When Nb_Si in Si (spin-polarized, total moment 1 μB at charge state 0 and 2 μB at charge state -1) is calculated with HISS, the mass-weighted displacement ΔQ between the charge states (0/-1) is 0.61 amu^½ Å and the largest displacement of an atom between the charge states (0/-1) is 0.03 Å.